Relaxed structures from a DFT study of these cases:
- interstitial F in NbC (Fm-3m)
- a neutral C vacancy in NbC (Fm-3m)
- F trapped at a vacancy of C in NbC (Fm-3m)
- a neutral Nb vacancy in NbC (Fm-3m)
- F trapped at a vacancy of Nb in NbC (Fm-3m)
- F migration by the interstitial mechanism in NbC (Fm-3m); at rest F takes a site of C and pushes that atom out

They can include metastable forms, forms that only their symmetry keeps from distorting, and reference structures, such as a clean host or a free molecule. Many lattices were held, and may come from another functional. Learned potentials proposed many of the starting structures, and made any amorphous part.

A supercell (64 C, 1 F and 64 Nb atoms), relaxed in r2SCAN:
129
Lattice="0 9.015 9.015 9.015 0 9.015 9.015 9.015 0" pbc="T T T"
C 2.248 2.255 2.242
C 4.546 4.495 2.242
Nb 6.708 4.502 2.249
Nb 9.012 11.028 2.244
Nb 2.49 4.504 2.251
C 6.767 6.739 2.267
Nb 9.012 6.797 2.264
C 9.014 8.966 2.261
Nb 4.482 0.038 4.505
Nb 2.196 2.31 4.461
C 4.497 2.258 4.506
C 2.255 4.511 4.488
Nb 4.507 4.498 4.523
C 6.767 4.52 4.487
Nb 9.012 4.517 4.544
Nb 2.287 6.731 4.478
C 4.521 6.77 4.517
Nb 6.744 6.783 4.529
C 9.015 6.766 4.513
C 6.76 9.023 4.518
Nb 9.012 9.017 4.519
C 11.259 9.014 4.515
Nb 6.795 11.258 4.474
C 9.011 11.308 4.47
Nb 9.065 13.585 4.654
Nb 4.488 2.259 6.743
C 6.752 2.262 6.741
Nb 2.248 4.519 6.747
C 4.504 4.507 6.739
Nb 6.746 4.493 6.749
C 9.014 4.513 6.714
C 6.762 11.282 6.74
Nb 9.01 11.268 6.739
Nb 6.763 0.052 6.814
C 2.264 6.773 6.771
Nb 4.515 6.756 6.779
C 6.76 6.771 6.77
Nb 9.012 6.773 6.763
C 11.259 6.768 6.761
Nb 13.498 6.758 6.799
Nb 2.274 9.021 6.768
C 4.513 9.02 6.767
Nb 6.757 9.037 6.784
C 9.012 9.016 6.763
Nb 11.262 9.01 6.757
C 13.503 9.027 6.775
C 11.262 11.263 6.755
C 9.009 13.543 6.75
Nb 9.012 4.497 8.775
Nb 4.458 4.511 8.95
C 6.752 4.472 8.944
Nb 6.8 2.234 8.996
C 9.024 2.249 9.011
Nb 11.244 2.282 9.044
C 11.263 4.494 9.017
Nb 6.795 6.727 9.005
C 4.509 6.755 9.017
C 13.512 6.759 9.02
Nb 0.008 9.003 9.007
C 2.268 9.006 9.012
Nb 4.512 8.995 9.029
C 6.762 8.993 9.029
Nb 9.009 8.992 9.015
C 11.262 9.008 9.01
Nb 13.503 8.996 9.021
C 15.767 8.993 9.024
C 13.495 11.244 8.991
C 4.517 11.255 9.002
Nb 6.773 11.263 9.009
C 9.009 11.252 8.999
Nb 11.246 11.277 9.024
C 6.764 13.511 8.992
Nb 9.016 13.514 8.978
C 11.249 13.515 9.003
Nb 6.778 15.757 8.996
C 9.019 15.765 9.03
Nb 11.258 15.757 9.046
C 9.011 6.723 9.055
Nb 11.211 6.714 9.072
F 9.204 4.296 11.058
Nb 15.482 13.313 11.06
C 15.767 11.197 11.235
C 13.45 13.486 11.234
C 11.27 6.741 11.273
Nb 4.491 6.77 11.255
Nb 13.522 6.776 11.261
Nb 9.065 6.907 11.331
Nb 2.274 8.998 11.272
C 4.512 9.001 11.271
Nb 6.758 9.005 11.265
C 9.009 9.004 11.289
Nb 11.263 9 11.281
C 13.519 8.992 11.269
Nb 15.762 9.002 11.255
Nb 4.522 11.229 11.271
C 6.764 11.245 11.258
Nb 9.016 11.232 11.261
Nb 13.474 11.202 11.273
C 11.249 11.256 11.262
C 9.01 13.504 11.251
Nb 11.302 13.518 11.265
C 11.267 15.768 11.271
C 6.79 6.582 11.421
C 7.461 5.585 12.348
C 15.805 13.674 13.344
C 11.279 9.023 13.535
Nb 13.529 9.032 13.519
Nb 6.778 11.249 13.504
C 9.019 11.284 13.512
Nb 11.258 11.299 13.504
C 13.524 11.27 13.517
C 11.267 13.524 13.515
Nb 13.506 13.507 13.532
Nb 11.308 15.746 13.493
C 13.497 15.793 13.541
C 9.088 6.87 13.632
Nb 9.031 9.026 13.555
C 6.746 9.086 13.555
Nb 15.652 15.988 13.735
Nb 9.031 6.794 15.788
C 9.027 9.032 15.794
Nb 9.023 11.259 15.765
C 11.283 11.265 15.768
Nb 13.527 11.282 15.757
Nb 11.289 13.525 15.76
C 13.528 13.523 15.763
Nb 15.773 13.518 15.768
C 15.761 15.808 15.848
Nb 13.537 13.524 17.992

A supercell (64 C, 1 F and 64 Nb atoms), relaxed in r2SCAN:
129
Lattice="0 9.015 9.015 9.015 0 9.015 9.015 9.015 0" pbc="T T T"
C 2.252 2.255 2.244
Nb 6.713 4.497 2.243
Nb 9.019 6.809 2.246
Nb 2.501 4.511 2.266
C 4.556 4.503 2.256
C 6.777 6.744 2.267
C 9.017 8.965 2.257
Nb 9.012 11.019 2.263
Nb 4.491 0.032 4.497
Nb 2.2 2.299 4.456
C 4.496 2.253 4.51
C 2.206 4.518 4.475
Nb 4.525 4.494 4.532
C 6.758 4.504 4.51
Nb 8.998 4.529 4.546
Nb 2.266 6.746 4.479
C 4.517 6.763 4.518
Nb 6.761 6.752 4.539
C 9.016 6.764 4.509
C 6.759 9.005 4.522
Nb 9.009 8.99 4.534
C 11.267 9.021 4.51
C 9.004 11.315 4.475
Nb 4.49 2.262 6.747
Nb 2.224 4.514 6.71
C 4.497 4.506 6.75
C 9.004 4.515 6.726
C 9.015 9.023 6.749
Nb 9.013 11.292 6.715
C 11.26 11.274 6.747
C 8.985 13.549 6.723
Nb 6.764 0.021 6.776
C 6.75 2.254 6.757
Nb 6.755 4.504 6.78
Nb 0.01 6.778 6.774
C 2.258 6.766 6.76
Nb 4.506 6.754 6.779
C 6.759 6.764 6.763
Nb 9.019 6.767 6.784
C 11.264 6.771 6.753
Nb 13.501 6.75 6.788
Nb 2.259 9.025 6.777
C 4.509 9.014 6.768
Nb 6.763 9.017 6.77
Nb 11.262 9.023 6.761
C 13.512 9.023 6.766
C 6.754 11.265 6.761
Nb 6.746 13.511 6.771
Nb 9.01 4.503 8.801
C 9.018 2.255 9.019
Nb 11.244 2.286 9.048
Nb 4.481 4.509 8.969
C 6.764 4.49 9.02
C 11.264 4.5 9.02
Nb 11.265 6.717 9.04
C 4.517 6.752 9.02
Nb 6.768 6.765 8.967
C 9.029 6.758 9.02
C 13.529 6.763 9.016
C 2.266 9.01 9.008
Nb 4.503 8.999 9.036
C 6.767 9.006 9.02
Nb 9.032 9.05 8.966
C 11.278 9.028 8.998
Nb 13.507 9.004 9.024
C 15.773 9.007 9.016
Nb 6.772 11.249 9.043
C 4.514 11.256 9.008
C 9.012 11.277 8.995
Nb 11.253 11.295 9.02
C 13.509 11.258 8.996
Nb 15.809 11.261 9.042
C 6.766 13.516 9.015
Nb 9.019 13.51 8.999
C 11.259 13.525 8.997
C 9.021 15.77 9.019
Nb 11.275 15.754 9.033
F 9.276 4.243 11.066
Nb 9.177 7.005 11.188
Nb 15.53 13.359 11.194
C 6.83 6.697 11.343
C 11.318 6.766 11.256
Nb 13.536 6.786 11.262
Nb 2.292 8.995 11.255
C 4.517 9.003 11.275
Nb 6.745 9.044 11.274
C 13.535 9.002 11.269
Nb 15.749 9.004 11.27
C 9.032 9.066 11.264
Nb 11.318 9.051 11.269
Nb 4.527 11.228 11.272
Nb 9.014 11.244 11.274
Nb 13.487 11.218 11.281
C 15.771 11.217 11.254
C 6.768 11.263 11.27
C 11.258 11.278 11.264
C 9.02 13.516 11.254
Nb 11.294 13.521 11.274
C 13.469 13.506 11.26
C 11.274 15.769 11.27
Nb 13.494 15.794 11.262
C 7.691 5.829 12.069
C 6.748 9.033 13.542
C 11.283 9.03 13.53
Nb 13.534 9.02 13.513
Nb 6.778 11.269 13.492
C 9.008 11.285 13.52
Nb 11.239 11.289 13.508
C 13.504 11.253 13.533
Nb 15.8 11.268 13.483
C 11.252 13.525 13.522
Nb 11.28 15.763 13.502
C 13.498 15.786 13.543
C 9.1 6.885 13.607
Nb 9.018 9.011 13.563
C 15.653 13.439 13.601
Nb 13.516 13.497 13.558
Nb 17.906 13.656 13.593
Nb 15.69 15.845 13.69
C 9.019 9.028 15.788
Nb 9.019 11.267 15.764
C 11.273 11.264 15.773
Nb 13.508 11.265 15.776
Nb 11.268 13.518 15.765
C 13.507 13.513 15.787
C 15.76 15.793 15.837
Nb 9.028 9.007 18.003
Nb 13.531 13.526 18.005
Nb 15.779 15.78 18.015

A supercell (64 C, 1 F and 64 Nb atoms), relaxed in r2SCAN:
129
Lattice="0 9.015 9.015 9.015 0 9.015 9.015 9.015 0" pbc="T T T"
Nb 4.49 4.489 0.041
C 1.895 1.895 1.896
C 4.534 4.534 2.253
Nb 6.793 4.532 2.26
Nb 4.532 6.793 2.26
C 6.763 6.762 2.254
C 8.975 8.974 2.259
F 2.797 2.798 2.798
Nb 4.49 0.041 4.488
C 4.534 2.252 4.534
Nb 6.793 2.26 4.532
Nb 0.042 4.489 4.488
C 2.253 4.533 4.534
Nb 4.495 4.494 4.497
C 6.769 4.513 4.513
Nb 2.262 6.793 4.532
C 4.513 6.769 4.514
Nb 6.754 6.754 4.518
C 9.014 6.758 4.512
C 6.758 9.013 4.512
Nb 9.024 9.024 4.509
C 11.266 9.021 4.505
C 9.022 11.265 4.505
Nb 11.225 11.225 4.788
Nb 4.533 2.26 6.792
C 6.763 2.254 6.763
Nb 2.261 4.532 6.793
C 4.513 4.513 6.769
Nb 6.755 4.517 6.755
C 9.014 4.511 6.758
C 2.254 6.762 6.763
Nb 4.517 6.755 6.756
C 6.765 6.764 6.765
Nb 9.011 6.76 6.76
C 11.273 6.761 6.762
C 4.512 9.013 6.758
Nb 6.76 9.011 6.76
C 9.008 9.008 6.772
Nb 11.275 8.993 6.776
C 13.527 9.008 6.763
C 6.762 11.273 6.762
Nb 8.993 11.274 6.776
C 11.264 11.264 6.826
C 9.009 13.527 6.762
C 8.975 2.259 8.975
C 6.758 4.511 9.014
Nb 9.024 4.508 9.025
C 11.266 4.504 9.022
C 4.512 6.758 9.014
Nb 6.761 6.76 9.011
C 9.008 6.772 9.008
Nb 11.273 6.775 8.994
C 13.527 6.762 9.009
C 2.259 8.975 8.975
Nb 4.508 9.024 9.026
C 6.772 9.008 9.008
Nb 9.018 9.016 9.016
C 11.268 9.021 9.021
Nb 13.524 9.019 9.02
C 15.773 9.011 9.012
C 4.505 11.265 9.022
Nb 6.775 11.274 8.994
C 9.021 11.268 9.021
Nb 11.274 11.273 8.98
C 13.519 11.266 9.022
Nb 15.762 11.269 9.024
C 6.762 13.526 9.009
Nb 9.018 13.524 9.02
C 11.267 13.518 9.022
Nb 13.523 13.522 9.029
C 9.012 15.772 9.012
Nb 11.269 15.762 9.024
Nb 11.226 4.788 11.226
Nb 4.788 11.226 11.228
C 9.022 4.504 11.266
C 6.762 6.761 11.273
Nb 8.994 6.775 11.275
C 11.265 6.826 11.265
C 4.505 9.021 11.266
Nb 6.775 8.993 11.275
C 9.021 9.021 11.268
Nb 11.273 8.98 11.273
C 13.519 9.022 11.267
Nb 15.762 9.023 11.27
C 6.827 11.264 11.265
Nb 8.98 11.273 11.273
C 11.268 11.268 11.268
Nb 13.525 11.261 11.262
C 15.71 11.269 11.269
Nb 17.893 11.253 11.253
C 9.022 13.518 11.267
Nb 11.261 13.524 11.261
C 13.523 13.523 11.273
Nb 15.783 13.52 11.28
C 11.269 15.709 11.269
Nb 9.024 15.762 11.27
Nb 13.52 15.783 11.279
Nb 11.254 17.892 11.253
C 9.009 6.762 13.527
C 6.762 9.008 13.527
Nb 9.018 9.018 13.525
C 11.267 9.022 13.519
Nb 13.523 9.03 13.521
C 9.022 11.266 13.519
Nb 11.261 11.261 13.525
C 13.523 11.273 13.523
Nb 15.784 11.279 13.52
Nb 9.031 13.522 13.522
C 11.273 13.523 13.523
Nb 13.51 13.51 13.512
C 15.776 13.524 13.524
Nb 11.281 15.783 13.52
C 13.524 15.776 13.524
Nb 15.771 15.772 13.528
C 11.269 11.269 15.71
C 9.012 9.011 15.773
Nb 11.27 9.023 15.763
Nb 9.024 11.269 15.763
Nb 13.52 11.279 15.783
Nb 11.28 13.52 15.783
C 13.524 13.523 15.777
Nb 15.772 13.527 15.772
Nb 13.527 15.772 15.773
C 15.775 15.775 15.775
Nb 18.022 15.771 15.771
Nb 15.771 18.022 15.771
Nb 11.255 11.253 17.893
Nb 15.772 15.771 18.022
Nb 18.018 18.016 18.016

A supercell (63 C, 1 F and 64 Nb atoms), relaxed in r2SCAN:
128
Lattice="0 9.015 9.015 9.015 0 9.015 9.015 9.015 0" pbc="T T T"
Nb 0.023 0.023 0.024
Nb 4.471 4.471 0.027
Nb 6.748 6.748 0.012
Nb 6.759 4.532 2.244
Nb 4.532 6.759 2.244
F 2.255 2.254 2.254
C 4.494 4.495 2.256
C 6.761 6.761 2.254
Nb 8.989 6.763 2.264
Nb 6.763 8.989 2.264
C 9.027 9.027 2.252
Nb 4.471 0.026 4.471
Nb 6.759 2.243 4.533
C 4.494 2.255 4.495
Nb 0.026 4.471 4.471
C 2.255 4.494 4.495
Nb 4.484 4.484 4.484
C 6.762 4.513 4.513
Nb 2.243 6.759 4.533
C 4.513 6.762 4.513
Nb 6.774 6.774 4.495
C 9.01 6.758 4.514
Nb 11.256 6.755 4.534
C 6.758 9.01 4.514
C 11.268 9.029 4.493
Nb 9.051 9.051 4.481
Nb 6.755 11.256 4.534
C 9.029 11.268 4.493
Nb 11.272 11.272 4.726
Nb 6.748 0.012 6.749
Nb 0.012 6.748 6.749
Nb 4.532 2.243 6.76
C 6.761 2.253 6.761
Nb 8.989 2.263 6.763
Nb 2.243 4.532 6.76
C 4.513 4.513 6.763
Nb 6.774 4.495 6.774
C 9.01 4.513 6.759
Nb 11.256 4.534 6.756
C 2.253 6.761 6.762
Nb 4.495 6.774 6.774
C 6.762 6.762 6.762
Nb 9.027 6.75 6.751
C 11.268 6.761 6.762
Nb 13.51 6.771 6.772
Nb 2.264 8.989 6.763
C 4.513 9.01 6.759
Nb 6.75 9.027 6.751
C 9.009 9.009 6.768
Nb 11.281 8.988 6.767
C 13.527 9.008 6.764
Nb 4.534 11.256 6.756
C 6.761 11.268 6.761
Nb 8.988 11.281 6.767
C 11.268 11.268 6.782
Nb 6.771 13.51 6.772
C 9.008 13.527 6.764
Nb 6.763 2.263 8.99
C 9.028 2.252 9.028
C 6.758 4.513 9.01
C 11.268 4.493 9.03
Nb 2.264 6.763 8.99
C 4.513 6.758 9.01
Nb 6.75 6.75 9.028
C 9.009 6.767 9.01
Nb 11.281 6.767 8.989
C 13.527 6.763 9.009
C 2.252 9.028 9.028
C 6.767 9.009 9.01
Nb 9.023 9.023 9.024
C 11.268 9.015 9.016
Nb 13.517 9.031 9.032
C 15.775 9.009 9.01
C 4.493 11.268 9.03
Nb 6.767 11.281 8.989
C 9.015 11.268 9.016
Nb 11.266 11.265 8.97
C 13.521 11.268 9.016
C 6.764 13.527 9.009
Nb 9.032 13.517 9.032
C 11.269 13.521 9.016
Nb 13.506 13.506 9.021
C 9.009 15.775 9.01
Nb 9.051 4.481 9.052
Nb 4.481 9.051 9.052
Nb 6.755 4.534 11.256
C 9.029 4.493 11.269
Nb 11.272 4.725 11.273
Nb 4.534 6.755 11.256
C 6.761 6.761 11.269
Nb 8.988 6.767 11.282
C 11.268 6.782 11.268
C 4.493 9.029 11.269
Nb 6.767 8.988 11.282
C 9.015 9.015 11.268
Nb 11.266 8.969 11.266
C 13.521 9.016 11.269
Nb 4.725 11.272 11.273
C 6.782 11.268 11.268
Nb 8.969 11.266 11.266
C 11.269 11.268 11.269
Nb 13.568 11.271 11.272
C 15.756 11.269 11.27
Nb 17.812 11.265 11.265
C 9.016 13.521 11.269
C 13.522 13.522 11.27
Nb 11.271 13.568 11.272
C 11.269 15.756 11.27
Nb 11.264 17.812 11.265
Nb 6.772 6.771 13.51
C 9.008 6.763 13.528
C 6.764 9.009 13.528
Nb 9.031 9.031 13.518
C 11.269 9.016 13.522
Nb 13.506 9.02 13.506
C 9.016 11.268 13.522
C 13.522 11.269 13.522
Nb 9.02 13.506 13.506
C 11.269 13.522 13.522
Nb 13.514 13.514 13.514
C 15.77 13.528 13.528
C 13.528 15.77 13.528
Nb 11.272 11.271 13.568
C 9.009 9.009 15.775
C 11.269 11.269 15.756
C 13.528 13.528 15.77
C 15.775 15.775 15.776
Nb 11.264 11.264 17.812

A supercell (64 C, 1 F and 63 Nb atoms), relaxed in r2SCAN:
128
Lattice="0 9.015 9.015 9.015 0 9.015 9.015 9.015 0" pbc="T T T"
Nb 2.224 2.224 0.016
Nb 6.798 6.798 0.007
F 9.012 9.012 0.652
C 9.008 9.008 2.084
C 2.255 2.255 2.244
C 6.755 6.755 2.249
C 4.507 4.507 2.251
Nb 4.511 0.011 4.499
Nb 2.238 2.239 4.474
Nb 6.781 2.25 4.532
C 4.511 2.252 4.506
Nb 0.011 4.511 4.499
C 2.252 4.511 4.507
Nb 4.495 4.495 4.527
C 6.761 4.505 4.506
Nb 2.25 6.78 4.532
C 4.505 6.761 4.506
Nb 6.761 6.761 4.479
C 9.014 6.769 4.494
Nb 11.269 6.776 4.511
C 6.769 9.014 4.494
C 11.261 9.014 4.494
Nb 6.776 11.269 4.511
C 9.014 11.261 4.494
Nb 9.011 9.011 4.576
Nb 4.496 2.276 6.742
Nb 2.275 4.496 6.742
C 6.756 6.756 6.749
Nb 8.998 6.77 6.731
Nb 6.77 8.998 6.731
C 9.015 9.015 6.722
Nb 9.025 2.198 6.837
C 6.764 2.251 6.768
C 4.507 4.507 6.761
Nb 6.738 4.526 6.775
C 9.016 4.507 6.761
Nb 4.526 6.738 6.775
C 2.251 6.764 6.768
C 11.275 6.755 6.751
Nb 2.198 9.025 6.837
C 4.506 9.016 6.761
Nb 11.258 9.029 6.762
C 13.518 9.015 6.757
C 6.755 11.275 6.751
Nb 9.029 11.258 6.762
C 11.274 11.274 6.753
C 9.015 13.518 6.757
C 9.016 2.358 9.007
Nb 4.52 4.52 8.99
C 6.76 4.506 9.013
C 11.269 4.51 9.011
Nb 9 4.567 9.021
C 4.506 6.76 9.013
Nb 6.778 6.778 9.03
C 9.015 6.782 9.002
Nb 11.249 6.769 8.993
C 13.519 6.761 9.013
C 2.358 9.017 9.007
Nb 4.567 9 9.021
C 6.781 9.015 9.002
Nb 9.014 9.014 8.995
C 11.246 9.017 9.002
Nb 13.459 9.004 9.03
C 15.667 9.015 9.002
Nb 6.769 11.249 8.993
C 9.017 11.246 9.002
Nb 15.796 11.227 8.997
C 4.51 11.269 9.011
Nb 11.264 11.264 9.032
C 13.52 11.268 9.012
C 6.761 13.519 9.013
Nb 9.003 13.46 9.03
C 11.268 13.52 9.012
C 9.015 15.667 9.001
Nb 11.226 15.796 8.997
Nb 9.004 2.334 11.241
Nb 6.773 4.499 11.249
Nb 4.499 6.773 11.249
Nb 13.497 6.781 11.249
Nb 2.334 9.004 11.242
C 9.014 9.014 11.246
Nb 6.781 13.497 11.249
C 9.012 4.523 11.262
Nb 11.25 4.528 11.283
Nb 9.031 6.732 11.27
C 6.758 6.758 11.272
C 11.27 6.757 11.272
C 4.523 9.012 11.262
Nb 6.732 9.031 11.27
Nb 11.29 9.001 11.252
C 13.503 9.014 11.263
Nb 15.703 9.029 11.271
Nb 4.528 11.25 11.283
C 6.757 11.27 11.272
Nb 9.001 11.29 11.252
C 11.269 11.27 11.271
Nb 13.526 11.253 11.282
C 15.771 11.272 11.263
C 9.014 13.503 11.263
Nb 11.252 13.526 11.282
C 13.522 13.522 11.268
Nb 9.029 15.703 11.271
C 11.272 15.771 11.263
Nb 6.764 6.765 13.511
C 9.014 6.766 13.531
C 6.766 9.014 13.531
Nb 9.011 9.012 13.459
C 11.263 9.014 13.532
Nb 13.529 9.028 13.512
C 9.014 11.263 13.532
Nb 11.25 11.251 13.502
C 13.52 11.268 13.522
Nb 9.028 13.529 13.512
C 11.267 13.52 13.522
Nb 13.509 13.509 13.543
C 15.777 13.524 13.522
C 13.524 15.777 13.522
C 9.013 9.013 15.741
C 11.264 11.264 15.785
Nb 13.506 11.29 15.76
Nb 11.29 13.507 15.76
C 13.521 13.521 15.777
Nb 15.753 13.538 15.79
Nb 13.537 15.754 15.79
C 15.783 15.783 15.783
Nb 18.015 15.832 15.834
Nb 15.831 18.015 15.834
Nb 13.535 13.535 18.009

A supercell (64 C, 1 F and 63 Nb atoms), relaxed in r2SCAN:
128
Lattice="0 9.015 9.015 9.015 0 9.015 9.015 9.015 0" pbc="T T T"
Nb 2.218 2.225 0.01
Nb 2.171 0.027 2.172
Nb 0.009 2.225 2.22
C 2.242 2.25 2.243
Nb 4.534 6.761 2.241
C 6.761 6.771 2.245
Nb 8.979 6.841 2.194
Nb 4.483 2.247 2.274
Nb 2.261 4.493 2.263
C 4.509 4.506 2.252
Nb 6.761 4.498 2.264
C 8.918 9.115 2.519
Nb 2.273 2.247 4.483
C 4.512 2.249 4.513
Nb 6.747 2.264 4.524
C 2.251 4.506 4.51
Nb 4.507 4.514 4.508
C 6.766 4.503 4.511
Nb 6.781 6.748 4.501
Nb 2.24 6.761 4.535
C 4.507 6.765 4.508
C 9.016 6.755 4.478
Nb 11.253 6.765 4.514
Nb 4.515 9.003 4.516
C 6.75 9.015 4.529
C 11.275 9.013 4.483
C 9.013 11.279 4.535
Nb 9.019 13.506 4.512
Nb 9.004 9.03 4.61
Nb 4.522 2.263 6.749
C 6.772 2.244 6.773
Nb 9.015 2.195 6.824
Nb 2.264 4.498 6.762
C 4.51 4.503 6.766
Nb 6.755 4.529 6.757
C 9.018 4.495 6.768
Nb 4.5 6.748 6.781
C 6.76 6.749 6.761
Nb 13.515 6.749 6.772
C 2.244 6.771 6.762
Nb 9.028 6.759 6.769
C 11.273 6.756 6.754
C 4.529 9.015 6.75
Nb 6.784 8.979 6.784
C 9.026 9.006 6.801
Nb 11.272 9.018 6.788
C 13.53 9.015 6.767
Nb 9.014 11.244 6.793
C 6.766 11.266 6.767
C 11.281 11.27 6.761
C 9.017 13.495 6.751
C 2.518 9.115 8.918
C 8.906 15.505 8.907
Nb 6.823 2.195 9.016
C 9.027 2.286 9.027
C 6.767 4.495 9.019
C 11.269 4.512 9.013
Nb 9.006 4.561 9.007
Nb 2.194 6.842 8.979
C 4.477 6.755 9.017
Nb 6.768 6.759 9.029
C 9.018 6.761 9.019
Nb 11.275 6.77 8.999
C 13.519 6.758 9.018
Nb 15.793 6.793 9.006
Nb 4.609 9.03 9.005
C 6.8 9.006 9.027
Nb 9.021 8.991 9.021
C 11.265 9.009 9.02
Nb 13.476 9.036 9.005
C 15.746 9.002 9.027
Nb 6.793 11.243 9.014
C 9.023 11.23 9.024
Nb 11.268 11.243 9.044
C 4.534 11.279 9.014
C 13.536 11.264 9.017
Nb 9.016 13.439 9.017
Nb 4.511 13.506 9.02
C 6.751 13.495 9.018
C 11.274 13.548 9.017
Nb 13.534 13.498 9.016
F 9.669 17.36 9.669
Nb 15.81 9.034 11.235
C 11.247 15.795 11.248
C 9.013 4.512 11.27
Nb 4.512 6.765 11.255
C 6.753 6.756 11.274
Nb 8.999 6.77 11.275
C 11.272 6.757 11.272
C 4.482 9.013 11.276
Nb 6.787 9.018 11.273
C 9.019 9.009 11.266
Nb 11.257 9.019 11.257
C 13.52 9.013 11.272
Nb 9.043 11.242 11.269
C 6.76 11.27 11.281
C 11.273 11.273 11.274
Nb 13.497 11.272 11.286
C 15.773 11.271 11.273
C 9.016 13.547 11.275
Nb 11.268 13.525 11.27
C 13.518 13.528 11.263
Nb 15.768 13.513 11.28
Nb 6.771 6.748 13.516
C 9.017 6.758 13.52
C 6.766 9.015 13.531
Nb 9.004 9.036 13.477
C 11.271 9.013 13.521
C 9.016 11.264 13.536
Nb 11.286 11.272 13.498
C 13.524 11.266 13.525
Nb 15.758 11.282 13.542
Nb 9.015 13.498 13.535
C 11.262 13.527 13.519
Nb 13.517 13.536 13.518
C 15.778 13.52 13.524
C 13.515 15.784 13.516
Nb 13.536 18.023 13.537
C 9.026 9.003 15.747
Nb 9.005 6.793 15.794
Nb 11.234 9.034 15.811
C 11.272 11.272 15.774
Nb 13.541 11.282 15.759
Nb 11.28 13.513 15.769
C 13.523 13.52 15.779
Nb 15.762 13.535 15.763
C 15.775 15.773 15.776
Nb 15.829 18.004 15.83

A supercell (64 C, 1 F and 63 Nb atoms), relaxed in r2SCAN:
128
Lattice="0 9.015 9.015 9.015 0 9.015 9.015 9.015 0" pbc="T T T"
Nb 2.213 2.211 0.016
F 8.982 9.125 0.55
C 2.225 2.216 2.232
Nb 4.471 2.247 2.258
C 4.504 4.498 2.256
Nb 6.755 4.496 2.266
Nb 4.523 6.74 2.254
C 6.774 6.77 2.253
Nb 8.985 6.604 2.402
Nb 2.23 2.237 4.45
C 4.5 2.248 4.503
C 2.254 4.501 4.508
Nb 4.5 4.533 4.477
C 6.752 4.498 4.517
C 9.012 6.747 4.545
C 4.505 6.756 4.509
Nb 6.782 6.783 4.488
Nb 11.242 6.765 4.51
C 6.764 9.015 4.495
C 11.26 9.009 4.484
Nb 6.785 11.24 4.475
C 9.014 11.26 4.489
Nb 9.022 4.436 4.598
Nb 4.523 8.987 4.566
Nb 9.008 9.049 4.593
Nb 13.516 8.981 4.556
Nb 9.016 13.477 4.57
Nb 4.501 2.268 6.744
Nb 9.012 6.788 6.717
C 9.016 9.022 6.746
C 6.758 11.282 6.749
C 11.27 11.28 6.748
Nb 9.008 2.189 6.821
C 6.757 2.252 6.76
C 4.507 4.507 6.761
Nb 6.738 4.535 6.753
C 9.013 4.51 6.771
Nb 4.51 6.75 6.768
C 2.254 6.768 6.761
C 6.757 6.758 6.759
C 11.27 6.757 6.761
C 4.517 9.02 6.754
Nb 6.782 8.995 6.753
Nb 11.244 9.041 6.751
C 13.514 9.021 6.754
Nb 9.01 11.261 6.783
C 9.018 13.542 6.771
Nb 11.279 13.507 6.772
Nb 9.005 4.605 8.94
Nb 4.568 9.054 8.947
Nb 6.79 2.226 9.014
C 9.01 2.405 9.003
C 6.759 4.515 9.009
C 11.27 4.52 9.008
Nb 2.321 6.824 8.996
C 4.527 6.753 9.012
Nb 6.749 6.777 9.038
C 9.017 6.793 9.021
Nb 11.3 6.784 9.018
C 13.503 6.76 9.011
Nb 15.663 6.801 9.019
C 6.786 9.023 9.009
Nb 9.017 8.99 9.036
C 11.24 9.021 9.007
C 15.65 9.007 9.001
C 2.41 9.065 8.954
Nb 13.442 9.063 8.952
C 4.515 11.274 9.005
Nb 6.796 11.269 9.018
C 9.013 11.292 9.01
Nb 11.24 11.26 9.042
C 13.513 11.271 9.005
Nb 4.504 13.47 9.049
C 6.76 13.531 9.015
C 11.276 13.529 9.014
Nb 13.531 13.471 9.043
Nb 9.021 13.574 8.975
C 9.015 15.795 9.037
C 9.454 16.886 9.791
Nb 9.022 2.41 11.19
Nb 2.346 8.936 11.204
C 9.016 9.012 11.246
Nb 15.615 9.01 11.217
C 15.798 11.24 11.247
Nb 9.019 11.289 11.249
C 9.014 4.502 11.273
Nb 11.276 4.516 11.254
Nb 9.002 6.729 11.314
C 6.762 6.752 11.271
C 11.267 6.754 11.272
C 4.479 8.998 11.265
Nb 6.729 9.026 11.256
Nb 11.306 9.005 11.268
C 13.53 9.011 11.271
C 6.75 11.27 11.271
C 11.273 11.268 11.272
Nb 13.528 11.285 11.273
C 9.013 13.493 11.276
Nb 11.277 13.533 11.262
C 13.525 13.514 11.271
Nb 15.766 13.501 11.275
C 11.322 15.72 11.315
Nb 13.541 15.745 11.269
Nb 9.005 9.046 13.449
Nb 6.773 6.782 13.511
C 9.017 6.761 13.521
Nb 11.258 6.766 13.535
C 6.754 9.014 13.526
C 11.272 9.011 13.52
Nb 6.763 11.24 13.524
C 9.013 11.257 13.528
Nb 11.263 11.256 13.497
C 13.526 11.265 13.522
C 11.274 13.51 13.537
Nb 13.527 13.543 13.499
C 15.777 13.516 13.527
C 13.52 15.772 13.527
Nb 9.011 6.84 15.697
C 9.013 9.009 15.752
Nb 11.218 9.039 15.805
C 11.268 11.27 15.771
Nb 13.536 11.288 15.763
Nb 11.287 13.502 15.798
C 13.523 13.521 15.777
Nb 15.768 13.553 15.773
Nb 13.513 15.76 15.773
C 15.775 15.787 15.781
Nb 15.824 18.012 15.837
